First-principles data

Al(CH<sub>3</sub>)<sub>2</sub>F* → Al(CH<sub>3</sub>)<sub>2</sub>* + F* on Ru(0001)
functional: r²SCAN+rVV10//rev-vdW-DF2
remark: the same calculation in rev-vdW-DF2 missed its lab check; only an estimate, as no saddle converged; a reactant or product has no intact minimum
apparent activation energy relative to the gas-phase reactant: -1.10 eV

reaction Mo(PhEt)2* → Mo(cyclo[C(CHCH3)CHCHCHCHCH])(PhEt)* + H* on Mo(110) precovered with 4.6 CN per nm², 1.75 nm² cell, PhEt: ethylbenzene
functional: rev-vdW-DF2
remark: this method missed its lab check on clean surfaces' barriers; any barrier to entering the layer is left out
apparent activation energy relative to the gas-phase reactant: -1.27 eV